{"compound": "monolayer NbOBr2 (NbOI2 type)", "system": "nonpolar phase at the polar phase's lattice constants, under -1% biaxial strain", "method": "LDA", "remark": "not checked against measurements; it has no polar well", "energy change on going from the polar form to this one [meV per 8-atom cell]": 0.0}
{"compound": "an NbOI2-type monolayer of HfOCl2", "system": "in a form with no polar shift, on its own relaxed lattice", "method": "r2SCAN", "remark": "not checked against measurements; it has no polar well", "energy change on going from the polar form to this one [meV per 8-atom cell]": 0.0}